When a neutral Au monovacancy (V(Au)) in Heusler ZrAu2In (32 atoms per supercell, pure elements as reference) is calculated with MACE-MPA-0 (machine-learned potential), the defect formation enthalpy ΔHf is 0.9 eV. When a neutral Sn monovacancy (V(Sn)) in CsSnF2Br (Cm) (35 atoms per supercell, pure elements as reference) is calculated with AM05 (remark: doubtful: it includes the strain energy of another functional's geometry), the defect formation enthalpy ΔHf is 0.9 eV.